Task: estimate the r2SCAN result for the Σ9 (111)/(-1-15)[1-10] asymmetric tilt grain boundary in rock-salt TiC.
Answer: r$_{max}$ of interstitial sites (site centre to nearest nucleus) 2.06 angstrom

Q: What does r2SCAN give for the Σ57 (871)[-111] symmetric tilt grain boundary in bcc Mo?
A: The r$_{max}$ of interstitial sites (site centre to nearest nucleus) is 2.04 angstrom.

Task: estimate the r2SCAN result for the Σ3 (111)[1-10] symmetric tilt grain boundary in fcc Cu.
Answer: r$_{max}$ of interstitial sites (site centre to nearest nucleus) 1.79 angstrom

Q: What does r2SCAN give for the (211) twin boundary in TiSi$_{2}$ with the C54 structure (with a the shortest axis and c the longest)?
A: The r$_{max}$ of interstitial sites (site centre to nearest nucleus) is 2.07 angstrom.

Task: estimate the r2SCAN result for the Σ33(714)[11$\bar{2}$] symmetric tilt GB in fcc Al.
Answer: r$_{max}$ of interstitial sites (site centre to nearest nucleus) 2.40 angstrom

Task: estimate the r2SCAN result for the 24.7° [110] ($\bar{6}$ 6 5)/($\bar{7}$ 7 1) ATGB in NiAl (CsCl structure) (remark: a lower structure may exist).
Answer: r$_{max}$ of the interstitial voids (to the nearest nucleus) 2.07 angstrom

Q: What does r2SCAN give for the (321) twin boundary in rutile SnO2?
A: The r$_{max}$ of interstitial sites (site centre to nearest nucleus) is 2.10 angstrom.

Q: What does r2SCAN give for the (11-23) twin boundary in WC-type WC?
A: The r$_{max}$ of interstitial sites (site centre to nearest nucleus) is 2.04 angstrom.

Task: estimate the r2SCAN result for the (41$\bar{5}$4) twin grain boundary in WC-structure MoP.
Answer: r$_{max}$ of interstitial sites (site centre to nearest nucleus) 2.21 angstrom

Task: estimate the r2SCAN result for the asymmetric 43.1° grain boundary (3 -15 5)/(13 -9 3) (Σ37) in fcc Ir.
Answer: r$_{max}$ of the interstitial voids (to the nearest nucleus) 2.26 angstrom

Task: estimate the r2SCAN result for the Σ57 (227)[1-10] symmetric tilt grain boundary in CsCl-type IrAl.
Answer: r$_{max}$ of interstitial sites (site centre to nearest nucleus) 2.19 angstrom

Q: What does r2SCAN give for the Σ75 (7-51)[11-2] symmetric tilt grain boundary in diamond-cubic C?
A: The r$_{max}$ of interstitial sites (site centre to nearest nucleus) is 1.78 angstrom.

Q: What does r2SCAN give for the Σ5 (110)/(7-10)[001] asymmetric tilt grain boundary in bcc Nb (remark: may depend on the cell's size)?
A: The r$_{max}$ of interstitial sites (site centre to nearest nucleus) is 2.20 angstrom.

Task: estimate the r2SCAN result for the Σ21 (541)[-111] symmetric tilt grain boundary in diamond-cubic Si (remark: may depend on the cell's size).
Answer: r$_{max}$ of interstitial sites (site centre to nearest nucleus) 2.69 angstrom

Q: What does r2SCAN give for the Lu-rich antiphase boundary on (1 0 0) with displacement vector 1/2[1 -1 0] in L12 Al3Lu?
A: The r$_{max}$ of the interstitial voids (to the nearest nucleus) is 2.10 angstrom.

Q: What does r2SCAN give for the (31-41) twin boundary in hcp Re?
A: The r$_{max}$ of interstitial sites (site centre to nearest nucleus) is 2.06 angstrom.

Task: estimate the r2SCAN result for the (40-41)[1-210] symmetric tilt grain boundary in hcp Ru.
Answer: r$_{max}$ of interstitial sites (site centre to nearest nucleus) 2.16 angstrom

Q: What does r2SCAN give for the asymmetric 48.2° grain boundary (5 -7 1)/(-1 -1 1) (Σ15) in CsCl-type RuAl?
A: The r$_{max}$ of the interstitial voids (to the nearest nucleus) is 2.12 angstrom.

Task: estimate the r2SCAN result for the Σ5 (001) twist grain boundary in CsCl-type RhAl.
Answer: r$_{max}$ of interstitial sites (site centre to nearest nucleus) 2.08 angstrom

Q: What does r2SCAN give for the 56° ($\bar{1}$ 1 $\bar{1}$0)/(1 0 1) asymmetric grain boundary in C11b MoSi$_{2}$?
A: The r$_{max}$ of the interstitial voids (to the nearest nucleus) is 2.28 angstrom.

Q: What does r2SCAN give for the Σ5 (210)[001] symmetric tilt grain boundary in bcc W?
A: The r$_{max}$ of interstitial sites (site centre to nearest nucleus) is 2.09 angstrom.

Q: What does r2SCAN give for the Σ9 (221)[1-10] symmetric tilt grain boundary in rock-salt ZrN?
A: The r$_{max}$ of interstitial sites (site centre to nearest nucleus) is 2.23 angstrom.

Q: What does r2SCAN give for the (323) twin interface in C11b-type WSi$_{2}$?
A: The r$_{max}$ of interstitial sites (site centre to nearest nucleus) is 2.08 angstrom.

Task: estimate the r2SCAN result for the Ni-rich antiphase boundary on (1 1 1) with displacement vector 1/2[1 0 0] in fluorite NiSi2.
Answer: r$_{max}$ of the interstitial voids (to the nearest nucleus) 2.33 angstrom

Q: What does r2SCAN give for the (10-12)[1-210] symmetric tilt grain boundary in AlB2-type TiB2?
A: The r$_{max}$ of interstitial sites (site centre to nearest nucleus) is 1.84 angstrom.

Q: What does r2SCAN give for the (11-28) twin boundary in WC-type TaN?
A: The r$_{max}$ of interstitial sites (site centre to nearest nucleus) is 2.03 angstrom.

Task: estimate the r2SCAN result for the (431) twin boundary in θ-CuAl2.
Answer: r$_{max}$ of interstitial sites (site centre to nearest nucleus) 2.02 angstrom

Task: estimate the r2SCAN result for the asymmetric (1 $\bar{2}$ 11)/(6 1 $\bar{1}$1) GB (θ = 78°) in Ru$_{2}$Al$_{3}$ with the Os$_{2}$Al$_{3}$ structure.
Answer: r$_{max}$ of the interstitial voids (to the nearest nucleus) 2.11 angstrom

Task: estimate the r2SCAN result for the Σ11 (441)/(-2-25)[1-10] asymmetric tilt grain boundary in rock-salt TiN.
Answer: r$_{max}$ of interstitial sites (site centre to nearest nucleus) 2.08 angstrom

Task: estimate the r2SCAN result for the Σ29 (423)[11-2] symmetric tilt grain boundary in fcc Au.
Answer: r$_{max}$ of interstitial sites (site centre to nearest nucleus) 2.33 angstrom

Task: estimate the r2SCAN result for the (321) twin boundary in rutile TiO2 (remark: may depend on the cell's size; a lower structure may exist; the boundary is a wide layer).
Answer: r$_{max}$ of interstitial sites (site centre to nearest nucleus) 2.18 angstrom

Task: estimate the r2SCAN result for the (-301) twin boundary in β-Ga2O3.
Answer: r$_{max}$ of interstitial sites (site centre to nearest nucleus) 2.39 angstrom